Relaxed structures from a DFT study of Ti on Hf's site near the interface of monoclinic HfO2(001) on amorphous SiO2

They can include metastable forms and reference structures, such as a clean host or a free molecule. Learned potentials proposed many of the starting structures, and made any amorphous part.

A periodic cell (Hf49O178Si39Ti, charge -2), relaxed in HSE06:
267
Lattice="11.4649 0 0 0.1224 11.5557 0 0 0 26.6217" pbc="T T T"
O 10.473 1.839 0.118
O 0.527 4.031 0.056
O 1.044 6.832 0.111
O 7.965 8.945 0.145
O 3.386 11.268 0.059
O 2.873 8.57 0.193
O 6.135 3.84 0.262
O 2.783 2.279 0.511
O 9.637 5.337 0.504
O 6.691 6.41 0.513
O 0.592 9.396 0.474
O 7.403 0.202 0.711
Hf 5.638 11.302 0.687
Hf 10.011 9.043 0.959
Hf 7.597 4.717 1.141
Ti 2.866 6.476 1.082
Hf 0.778 2.229 1.233
Hf 9.056 0.871 1.432
Hf 4.693 3.154 1.395
Hf 0.21 5.585 1.557
Hf 2.409 10.06 1.571
Hf 6.937 7.871 1.69
O 1.213 0.328 1.81
O 8.275 2.738 1.834
O 5.747 9.533 1.771
O 3.681 4.88 1.89
O 10.66 7.39 2.019
O 5.48 1.468 2.398
O 10.099 10.725 2.407
O 0.944 3.751 2.564
O 7.87 6.121 2.731
O 3.214 8.418 2.678
O 8.618 8.659 2.709
O 3.937 10.974 2.724
O 10.817 1.763 2.754
O 6.258 4.092 2.8
O 1.691 6.314 2.891
O 8.149 0.594 3.332
O 3.512 2.803 3.283
O 10.446 5.149 3.31
O 1.191 9.744 3.273
O 5.805 7.473 3.388
Hf 0.218 0.008 3.642
Hf 7.17 2.363 3.617
Hf 2.668 4.604 3.698
Hf 9.557 6.95 3.713
Hf 4.836 9.28 3.673
Hf 4.011 1.026 4.03
Hf 8.682 10.307 4.073
Hf 10.886 3.369 4.154
Hf 6.354 5.671 4.213
Hf 1.797 7.963 4.166
O 1.958 0.747 4.443
O 6.668 10.005 4.414
O 8.878 3.079 4.525
O 4.345 5.339 4.569
O 11.266 7.577 4.619
O 5.885 1.317 5.046
O 1.324 3.627 5.138
O 10.55 10.552 5.059
O 8.258 5.93 5.242
O 3.681 8.228 5.21
O 11.169 1.457 5.35
O 4.39 10.695 5.324
O 6.624 3.78 5.389
O 8.969 8.391 5.382
O 2.082 6.079 5.459
O 3.62 2.032 5.931
O 8.293 11.28 5.928
O 10.529 4.363 6.011
O 1.388 9.014 5.953
O 5.977 6.638 6.064
Hf 6.297 10.963 6.244
Hf 1.616 1.734 6.268
Hf 8.514 4.065 6.346
Hf 10.872 8.63 6.337
Hf 3.952 6.353 6.381
Hf 9.917 0.414 6.695
Hf 5.342 2.74 6.703
Hf 3.145 9.658 6.743
Hf 0.801 5.063 6.79
Hf 7.736 7.348 6.8
O 8.986 2.223 7.142
O 6.734 9.132 7.109
O 2.175 11.452 7.075
O 4.406 4.53 7.182
O 11.333 6.858 7.261
O 6.232 1.045 7.662
O 1.678 3.357 7.741
O 10.897 10.29 7.662
O 8.601 5.655 7.836
O 4.02 7.966 7.804
O 4.808 10.528 7.929
O 0.124 1.294 7.958
O 7.048 3.628 8.003
O 9.377 8.2 8.048
O 2.478 5.918 8.066
O 8.843 0.08 8.527
O 2.03 9.303 8.525
O 4.309 2.425 8.555
O 11.186 4.713 8.657
O 6.681 7.035 8.702
Hf 7.932 1.869 8.888
Hf 5.693 8.81 8.924
Hf 1.113 11.114 8.865
Hf 3.349 4.201 8.969
Hf 10.258 6.513 9.067
Hf 4.73 0.594 9.274
Hf 9.401 9.839 9.349
Hf 0.186 2.89 9.369
Hf 7.128 5.205 9.436
Hf 2.516 7.558 9.447
O 2.734 0.246 9.689
O 7.417 9.535 9.738
O 9.659 2.44 9.883
O 5.12 4.893 9.88
O 0.552 7.115 9.937
O 11.273 10.129 10.214
O 6.607 0.839 10.259
O 2.041 3.17 10.327
O 8.976 5.392 10.447
O 4.441 7.736 10.414
O 7.36 3.291 10.538
O 5.161 10.225 10.515
O 0.489 0.989 10.552
O 2.85 5.592 10.646
O 9.713 7.916 10.742
O 4.343 1.616 11.08
O 2.127 8.85 11.119
O 8.986 10.958 11.143
O 11.274 3.863 11.273
Hf 2.347 1.204 11.521
O 6.729 6.126 11.536
Hf 9.241 3.63 11.587
Hf 4.728 5.931 11.617
Hf 7.082 10.451 11.596
Hf 0.135 8.264 11.701
Hf 6.152 2.2 11.784
Hf 10.77 11.537 11.82
Hf 3.866 9.47 11.895
Hf 1.579 4.584 12.023
Hf 8.434 7.024 12.364
O 7.557 8.758 12.381
O 3.05 11.147 12.377
O 5.029 3.849 12.492
O 1.475 6.883 12.571
O 11.034 9.851 12.722
O 9.65 1.641 12.815
O 7.213 0.671 12.885
O 2.558 2.886 12.859
O 7.629 3.071 13.048
O 4.011 7.735 13.025
O 9.377 4.931 13.109
O 5.479 10.496 13.092
O 0.694 0.65 13.157
O 10.499 7.074 13.179
O 3.308 5.402 13.266
Si 4.018 3.098 13.535
O 4.786 1.591 13.617
Si 8.257 1.703 13.645
Si 2.727 6.887 13.583
O 0.508 4.788 13.661
Si 10.619 5.587 13.929
Si 5.035 0.04 14.23
O 1.603 9.803 14.268
O 8.059 6.92 14.357
Si 0.814 11.257 14.45
O 3.932 3.542 15.042
O 2.299 7.386 15.069
O 3.932 11.027 15.079
O 10.78 11.001 15.07
O 8.194 1.678 15.273
O 6.13 0.242 15.392
O 10.448 5.409 15.535
Si 1.607 8.777 15.53
O 8.95 9.085 15.579
O 1.506 0.382 15.704
Si 8.197 7.641 15.764
O 11.525 8.625 15.946
Si 10.345 9.749 16.009
Si 6.888 1.377 16.232
Si 2.889 11.101 16.287
O 6.744 7.847 16.425
O 5.998 2.729 16.46
Si 4.607 3.578 16.488
O 2.441 9.578 16.678
O 4.766 5.147 16.818
O 8.975 6.846 16.974
Si 10.233 5.848 17.064
O 3.501 2.949 17.469
O 10.235 10.295 17.509
O 3.39 0.301 17.558
O 0.072 6.622 17.622
O 4.535 7.704 17.636
O 7.214 0.755 17.688
Si 6.05 8.293 17.796
Si 4.134 6.154 17.924
O 6.311 9.876 17.897
O 2.545 6.008 18.054
O 10.021 4.642 18.166
Si 3.053 1.68 18.34
O 1.477 1.711 18.654
Si 7.031 11.071 18.714
Si 1.161 6.388 18.779
Si 10.065 10.577 19.073
O 6.57 7.657 19.205
O 4.821 5.688 19.301
O 10.729 0.379 19.43
O 8.467 10.676 19.372
O 1.348 7.723 19.648
O 3.958 1.736 19.654
Si 10.68 4.374 19.652
O 0.616 5.191 19.716
Si 0.375 1.475 19.821
O 10.766 9.391 19.926
O 5.949 11.407 19.858
O 11.007 2.836 19.967
Si 6.033 6.404 20.084
O 7.252 5.374 20.256
O 1.833 10.151 20.434
Si 0.75 8.937 20.507
Si 4.821 0.823 20.66
O 9.707 4.855 20.841
O 1.194 1.028 21.159
O 5.832 1.785 21.441
O 3.687 0.024 21.529
Si 8.248 5.03 21.487
O 5.399 6.8 21.523
Si 2.207 11.272 21.564
O 5.16 4.202 22.082
O 0.585 8.514 22.056
O 7.702 3.636 22.161
Si 6.214 3.012 22.405
O 8.232 6.297 22.501
Si 5.022 5.713 22.675
O 1.717 10.667 22.991
O 3.585 5.903 23.322
Si 0.766 9.388 23.411
O 6.059 2.35 23.877
O 6.086 5.84 23.867
Si 7.479 6.623 23.93
O 10.787 9.848 23.924
O 10.13 0.722 24.32
O 7.203 8.162 24.282
O 11.196 3.004 24.42
O 1.804 4.528 24.404
O 8.289 10.43 24.476
O 3.48 1.411 24.557
O 1.416 8.513 24.585
Si 3.273 5.102 24.722
O 10.897 5.577 24.779
Si 9.811 10.789 24.8
Si 4.816 2.329 24.905
O 4.244 3.821 24.903
O 8.364 5.9 25.038
Si 0.387 4.334 25.08
Si 11.071 1.633 25.226
Si 7.314 9.426 25.316
O 1.11 1.098 25.681
O 5.949 10.187 25.67
Si 9.771 6.222 25.751
Si 2.756 1.074 25.978
O 3.458 5.992 25.994
O 10.085 7.767 25.98
Si 1.412 8.301 26.186
O 5.133 1.645 26.346
O 9.976 10.791 26.403

A periodic cell (Hf49O178Si39Ti, charge -2), relaxed in r2SCAN:
267
Lattice="11.4649 0 0 0.1224 11.5557 0 0 0 26.6217" pbc="T T T"
O 10.464 1.849 0.111
O 0.53 4.032 0.056
O 1.058 6.831 0.11
O 3.38 11.269 0.051
O 2.88 8.576 0.178
O 7.963 8.949 0.151
O 6.133 3.849 0.254
O 2.778 2.282 0.506
O 9.64 5.336 0.506
O 6.69 6.413 0.5
O 0.59 9.399 0.471
O 7.398 0.196 0.711
Hf 5.625 11.305 0.697
Hf 10.006 9.044 0.963
Hf 7.603 4.716 1.136
Ti 2.877 6.498 1.096
Hf 0.77 2.229 1.232
Hf 9.056 0.865 1.424
Hf 4.691 3.154 1.388
Hf 0.209 5.579 1.558
Hf 2.41 10.059 1.562
Hf 6.934 7.868 1.689
O 1.207 0.324 1.8
O 8.274 2.737 1.825
O 5.741 9.526 1.766
O 3.681 4.889 1.885
O 10.662 7.391 2.014
O 5.479 1.461 2.389
O 10.103 10.72 2.405
O 0.947 3.744 2.565
O 7.872 6.114 2.727
O 3.222 8.393 2.656
O 8.614 8.659 2.711
O 3.935 10.974 2.715
O 10.807 1.76 2.754
O 6.251 4.09 2.796
O 1.684 6.31 2.897
O 8.146 0.591 3.331
O 3.515 2.806 3.284
O 10.444 5.146 3.318
O 1.196 9.74 3.27
O 5.805 7.468 3.394
Hf 0.216 0.006 3.64
Hf 7.169 2.363 3.616
Hf 2.666 4.604 3.705
Hf 9.556 6.951 3.714
Hf 4.834 9.276 3.672
Hf 4.013 1.025 4.025
Hf 8.682 10.305 4.07
Hf 10.887 3.365 4.154
Hf 6.357 5.665 4.212
Hf 1.804 7.96 4.161
O 1.958 0.745 4.436
O 6.664 10.002 4.406
O 8.877 3.075 4.521
O 4.346 5.336 4.565
O 11.268 7.576 4.613
O 5.889 1.311 5.041
O 1.328 3.621 5.137
O 10.554 10.543 5.057
O 8.265 5.923 5.24
O 3.69 8.218 5.206
O 11.164 1.453 5.35
O 4.382 10.696 5.322
O 6.619 3.777 5.39
O 8.963 8.39 5.382
O 2.079 6.074 5.461
O 3.619 2.026 5.934
O 8.29 11.274 5.931
O 10.529 4.352 6.02
O 1.389 9.008 5.955
O 5.979 6.627 6.071
Hf 6.292 10.955 6.246
Hf 1.613 1.727 6.271
Hf 10.871 8.622 6.337
Hf 8.511 4.058 6.351
Hf 3.951 6.345 6.386
Hf 9.918 0.405 6.693
Hf 5.343 2.731 6.703
Hf 3.146 9.649 6.74
Hf 0.803 5.054 6.791
Hf 7.738 7.34 6.799
O 8.984 2.216 7.139
O 6.731 9.124 7.104
O 2.175 11.446 7.072
O 4.405 4.522 7.18
O 11.333 6.851 7.258
O 6.236 1.037 7.66
O 1.682 3.348 7.74
O 10.902 10.283 7.66
O 8.607 5.645 7.84
O 4.025 7.957 7.804
O 4.803 10.524 7.93
O 0.12 1.29 7.959
O 7.042 3.625 8.008
O 9.373 8.196 8.047
O 2.474 5.915 8.071
O 8.844 0.075 8.53
O 2.029 9.295 8.527
O 4.308 2.418 8.562
O 11.188 4.708 8.668
O 6.683 7.029 8.712
Hf 7.934 1.865 8.893
Hf 5.692 8.806 8.928
Hf 1.114 11.109 8.868
Hf 3.348 4.196 8.975
Hf 10.259 6.511 9.071
Hf 4.732 0.587 9.276
Hf 9.405 9.833 9.347
Hf 0.19 2.884 9.37
Hf 7.131 5.199 9.441
Hf 2.521 7.555 9.45
O 2.735 0.233 9.693
O 7.418 9.531 9.733
O 9.659 2.436 9.885
O 5.12 4.886 9.881
O 0.554 7.114 9.934
O 11.279 10.117 10.217
O 6.613 0.828 10.258
O 2.047 3.156 10.328
O 4.446 7.724 10.42
O 0.484 0.982 10.55
O 7.357 3.287 10.547
O 8.982 5.393 10.46
O 5.159 10.22 10.516
O 2.845 5.585 10.65
O 9.708 7.919 10.738
O 4.344 1.601 11.092
O 2.128 8.858 11.122
O 8.984 10.959 11.143
O 11.277 3.853 11.287
Hf 2.34 1.194 11.528
O 6.729 6.113 11.546
Hf 9.241 3.625 11.599
Hf 4.727 5.921 11.625
Hf 7.08 10.447 11.596
Hf 0.136 8.265 11.701
Hf 6.156 2.188 11.787
Hf 10.765 11.535 11.821
Hf 3.869 9.465 11.902
Hf 1.582 4.575 12.029
Hf 8.439 7.016 12.354
O 7.561 8.751 12.375
O 3.058 11.146 12.397
O 5.025 3.833 12.495
O 1.477 6.89 12.569
O 11.018 9.846 12.726
O 9.656 1.643 12.819
O 7.221 0.66 12.889
O 2.554 2.874 12.864
O 4.014 7.742 13.042
O 0.705 0.657 13.147
O 7.623 3.068 13.063
O 9.388 4.916 13.127
O 5.488 10.482 13.096
O 10.502 7.072 13.171
O 3.311 5.405 13.272
Si 4.018 3.075 13.541
O 4.781 1.569 13.639
Si 2.725 6.89 13.589
Si 8.26 1.697 13.652
O 0.521 4.79 13.675
Si 10.629 5.592 13.936
Si 5.036 0.014 14.245
O 8.066 6.922 14.35
O 1.599 9.807 14.265
Si 0.832 11.275 14.449
O 3.922 3.543 15.041
O 2.282 7.381 15.078
O 3.947 10.964 15.098
O 10.79 11.032 15.062
O 8.201 1.666 15.282
O 6.137 0.222 15.404
O 10.459 5.444 15.545
Si 1.58 8.774 15.526
O 8.92 9.132 15.541
O 1.539 0.398 15.694
Si 8.191 7.673 15.746
O 11.485 8.623 15.907
Si 10.326 9.772 15.982
Si 6.89 1.367 16.237
Si 2.896 11.085 16.299
O 6.731 7.855 16.403
O 5.994 2.721 16.453
Si 4.605 3.575 16.485
O 2.393 9.576 16.694
O 4.776 5.145 16.815
O 8.986 6.911 16.97
Si 10.237 5.901 17.069
O 3.495 2.947 17.467
O 10.225 10.309 17.489
O 3.41 0.288 17.564
O 0.076 6.674 17.637
O 4.525 7.709 17.623
O 7.216 0.76 17.701
Si 6.042 8.3 17.779
Si 4.133 6.155 17.914
O 6.3 9.885 17.881
O 2.543 6 18.034
O 10.014 4.692 18.168
Si 3.057 1.673 18.338
O 1.477 1.691 18.643
Si 7.026 11.066 18.717
Si 1.175 6.406 18.779
Si 10.063 10.571 19.06
O 6.567 7.665 19.192
O 4.815 5.697 19.301
O 10.721 0.376 19.435
O 8.464 10.656 19.37
Si 10.682 4.395 19.647
O 3.96 1.743 19.655
O 0.623 5.207 19.715
O 1.396 7.735 19.655
Si 0.369 1.479 19.812
O 11.004 2.848 19.934
O 10.78 9.377 19.893
O 5.943 11.397 19.865
Si 6.034 6.413 20.079
O 7.257 5.385 20.251
O 1.833 10.181 20.431
Si 0.765 8.95 20.496
Si 4.823 0.829 20.663
O 9.716 4.865 20.849
O 1.186 1.055 21.162
O 5.845 1.793 21.432
O 3.685 0.046 21.545
Si 8.252 5.044 21.487
O 5.406 6.807 21.525
Si 2.201 11.298 21.57
O 0.586 8.531 22.047
O 5.148 4.205 22.076
O 7.702 3.652 22.164
Si 6.214 3.022 22.401
O 8.235 6.313 22.503
Si 5.024 5.718 22.676
O 1.706 10.688 22.997
O 3.593 5.921 23.337
Si 0.76 9.399 23.409
O 6.06 2.357 23.874
O 6.093 5.823 23.87
Si 7.478 6.622 23.936
O 10.778 9.848 23.929
O 10.117 0.729 24.313
O 7.192 8.161 24.291
O 11.203 3.01 24.412
O 1.814 4.543 24.417
O 8.279 10.435 24.483
O 3.478 1.419 24.551
O 1.415 8.511 24.574
Si 3.284 5.115 24.737
O 10.902 5.585 24.776
Si 9.803 10.794 24.803
Si 4.818 2.332 24.905
O 4.25 3.829 24.916
O 8.364 5.894 25.043
Si 0.391 4.339 25.08
Si 11.065 1.638 25.217
Si 7.303 9.428 25.323
O 1.1 1.087 25.667
O 5.936 10.19 25.676
Si 9.773 6.225 25.752
Si 2.744 1.074 25.968
O 3.479 6.006 26.015
O 10.088 7.774 25.973
Si 1.412 8.305 26.178
O 5.143 1.647 26.345
O 9.974 10.802 26.409
